When intermetallic ZrTiAu$_6$ in C2/m, monoclinic is calculated with HSE06, the density of states within about 0.4 eV of the Fermi level is 0.490 states/eV per atom.
When a neutral missing O atom (v$_{O}$) (site 4 of 4) in Mn$_3$TeO$_8$ in P2, monoclinic (24 atoms/cell) is calculated with PBEsol, the density of states within about 0.4 eV of the Fermi level is 0.294 states/eV per atom, the spin polarisation near the Fermi level is 24.87 %, the net spin moment of the cell is 20 μB and the largest spin moment on one atom is 3.278 μB.
We ran OFR2 on a neutral missing Mg atom (v$_{Mg}$) in MgRh$_2$Si (magnesium rhodium silicide) in Fm-3m, cubic (32 atoms/cell) and found that its density of states within about 0.4 eV of the Fermi level is 0.245 states/eV per atom.
We ran PBEsol on ScZr2Co in Pnma and found that its density of states within about 0.4 eV of the Fermi level is 1.118 states/eV per atom.
When La$_6$SiP$_2$Se$_3$ in C2/m, monoclinic is calculated with r2SCAN, the density of states within about 0.4 eV of the Fermi level is 0.338 states/eV per atom.
When intermetallic Pd$_7$Ag$_5$ in Pmm2, orthorhombic is calculated with HSE06, the density of states within about 0.4 eV of the Fermi level is 0.495 states/eV per atom.
We ran HSEsol on a substitutional Bi impurity at the Sb site (Bi$_{Sb}$) (site 3 of 3) in Mo$_2$Sb$_3$ (molybdenum antimonide) in C2/m, monoclinic (on 1 of 18 sublattice sites) (remark: doubtful: the average over energy may be far from the value at the Fermi level itself, and can even change the other way) and found that its density of states within about 0.4 eV of the Fermi level is 0.328 states/eV per atom.
We ran HSE06 on Cu substituting for Ag in Pt3Ag in P-6m2 (1 in 9) and found that its density of states within about 0.4 eV of the Fermi level is 0.682 states/eV per atom.
We ran rMS-RPBEl on Lu substituting for Y (site 2 of 2) in SrY4Se5 in R-3m (6.25% Lu) and found that its density of states within about 0.4 eV of the Fermi level is 0.404 states/eV per atom.
When intermetallic Sr$_3$Ni$_4$Cu$_4$ in I-42m, tetragonal is calculated with PBEsol (remark: doubtful: the average over energy may be far from the value at the Fermi level itself, and can even change the other way), the density of states within about 0.4 eV of the Fermi level is 0.783 states/eV per atom.
We ran PBEsol on a substitutional Al impurity at the Zn site (Al$_{Zn}$) in intermetallic SrIrZn$_2$ in P6$_3$/mmc, hexagonal (on 1 of 16 sublattice sites) and found that its density of states within about 0.4 eV of the Fermi level is 0.516 states/eV per atom.
We ran PBEsol on a substitutional Co impurity at the Ir site (Co$_{Ir}$) in intermetallic MnFeIrAl in R3m, rhombohedral (on 1 of 8 sublattice sites) (remark: doubtful) and found that its density of states within about 0.4 eV of the Fermi level is 0.700 states/eV per atom, its spin polarisation near the Fermi level is -0.68 %, its net spin moment of the cell is 1.045 μB and its largest spin moment on one atom is 2.764 μB.
When AlGaBi$_2$S$_4$ (aluminum gallium bismuth sulfide) in C2/m, monoclinic is calculated with r2SCAN, the density of states within about 0.4 eV of the Fermi level is 0.106 states/eV per atom.
We ran r2SCAN on a neutral Si-on-C antisite (Si$_{C}$) in Sc$_3$SiC in Pm-3m, cubic (35 atoms/cell) and found that its density of states within about 0.4 eV of the Fermi level is 0.418 states/eV per atom.
When a neutral Nb-on-Pd antisite (Nb$_{Pd}$) (site 3 of 4) in intermetallic YNb$_2$Pd$_9$ in P4/mmm, tetragonal (24 atoms/cell) is calculated with r2SCAN, the density of states within about 0.4 eV of the Fermi level is 0.477 states/eV per atom.
We ran PBEsol on a substitutional Ru impurity at the Fe site (Ru$_{Fe}$) (site 3 of 3) in intermetallic Fe$_3$PdNi$_4$ in Pmma, orthorhombic (on 1 of 12 sublattice sites) and found that its density of states within about 0.4 eV of the Fermi level is 0.937 states/eV per atom, its spin polarisation near the Fermi level is -37.56 %, its net spin moment of the cell is 41.91 μB and its largest spin moment on one atom is 2.844 μB.